Computed values

With rev-vdW-DF2, we obtain for a 2D sheet of 2H-WS2 (space group P63/mmc) (1 layer) an electron band mass of 0.32 m_e.
With PET-OMat-S (machine-learned potential), we obtain for the CoPd2Ni2(110) surface (space group I4mm) (7.4 Å film) a surface energy γ of 1.9 J/m².